| compound | space group | case | functional | remark | result | expt. |
|---|---|---|---|---|---|---|
| MgCN₂ (magnesium cyanamide) | R3̄m | +1% uniaxial deformation along [0001] | r²SCAN | doubtful | mean lattice thermal conductivity at 300 K 27.10 W/(m K); lattice thermal conductivity along the c axis at 300 K 31.19 W/(m K) | - |
| ordered Mg₀.₂₅Zn₀.₇₅O | Cmmm | -2.4% uniaxial deformation along [100] | r²SCAN | - | mean lattice thermal conductivity at 300 K 10.29 W/(m K); mean lattice thermal conductivity at 300 K with a single isotope of each element 10.43 W/(m K) | - |
| c-boron arsenide | - | under +1.8% shear between [110] and [001] | PET-OMat-S+D3(BJ) (machine-learned potential) | - | mean lattice thermal conductivity at 300 K 1092 W/(m K); mean lattice thermal conductivity at 300 K with a single isotope of each element 1233 W/(m K) | unstrained BAs (zincblende, F-43m): thermal conductivity = 11.4 W/(cm K) |
| ordered Zn₀.₂₅Hg₀.₇₅Te | R3m | - | PBEsol | doubtful | mean lattice thermal conductivity at 300 K 1.437 W/(m K); lattice thermal conductivity along the c axis at 300 K 1.024 W/(m K); mean lattice thermal conductivity at 300 K with a single isotope of each element 1.444 W/(m K) | - |